1. Mo(110) with one threefold-site O atom per two top-layer Mo atoms (2×1 periodicity), surface Mo atom (bonded to O and 10 Mo, and to O of the adsorbate; 1.1 Å below the adsorbate-free surface's top heavy atom) beside intact adsorbed iPrOH, θ = 0.89 nm⁻²: PBEsol ΔSCF on r2SCAN+rVV10 geometries binding energy Eb of the molybdenum 3d5/2 level with respect to the Fermi energy after calibration to one experimental line 228.15 eV, Mo 3d5/2 CLS relative to the substrate component 0.25 eV